{"formula": "YAlCO", "sg": "P63mc", "xc": "HSE06", "calculated smallest direct gap [eV]": 3.131, "hole mass (harmonic mean over directions) [m_e]": 0.600, "shear modulus (Hill average) [GPa]": 110.0, "Young's modulus (Hill average) [GPa]": 269.9, "elastic constant C11 [GPa]": 310.2, "elastic constant C12 [GPa]": 81.10}
{"formula": "Cl3 Hg3 N1", "sg": "Pm", "xc": "HISS+SOC", "calculated smallest direct gap [eV]": 2.354, "hole mass (harmonic mean over directions) [m_e]": 0.875}
{"formula": "InS", "sg": "R-3m", "measured": "InS (β, orthorhombic): smallest direct gap 2.58 eV", "xc": "N12-SX", "calculated smallest direct gap [eV]": 1.765}
{"formula": "In2 Li2 Se3 Te1", "sg": "C2", "xc": "HSE06", "calculated smallest direct gap [eV]": 2.365}
{"formula": "Bi1 Cl6 Cs1 Cu2", "sg": "R-3", "case": "-3% [0001] uniaxial strain", "xc": "HSE06", "calculated smallest direct gap [eV]": 3.516}
{"formula": "RaMgBiH", "sg": "P3m1", "xc": "r2SCAN+SOC", "calculated smallest direct gap [eV]": 1.613}
{"formula": "WMo2S5Se", "sg": "P3m1", "xc": "HISS", "calculated smallest direct gap [eV]": 1.541}
{"formula": "CsCaLaI6", "sg": "P312", "xc": "PBEsol", "calculated smallest direct gap [eV]": 3.354}
{"formula": "Cd1 O3 Sn1 Zn1", "sg": "P-3m1", "xc": "HSE06", "calculated smallest direct gap [eV]": 1.715}
{"formula": "Al1 Cl7 Se1", "sg": "P1", "case": "at 8 gigapascals", "xc": "vdW-DF3-opt1", "calculated smallest direct gap [eV]": 2.857}
{"formula": "O1-nickel dioxide", "case": "+1.5% [1-100] uniaxial strain", "xc": "HSE06+D3(BJ)", "calculated smallest direct gap [eV]": 2.492}
{"formula": "Be1 Cd4 S1 Se4", "sg": "R3m", "xc": "DD-r2SCANH", "calculated smallest direct gap [eV]": 2.196}
{"formula": "K1 Na1 S2 Zn1", "sg": "P3m1", "xc": "BEEF-vdW", "calculated smallest direct gap [eV]": 0.401}
{"formula": "S2 Te1 Y2", "sg": "P-3m1", "xc": "r2SCAN", "calculated smallest direct gap [eV]": 2.389}
{"formula": "BeHgCd2S4", "sg": "R3m", "case": "on the lattice of BeHgZn2S4", "xc": "HSE06", "calculated smallest direct gap [eV]": 2.110}
{"formula": "Mg2Cd2SSe2Te", "sg": "Amm2", "xc": "HSE12s", "calculated smallest direct gap [eV]": 2.034}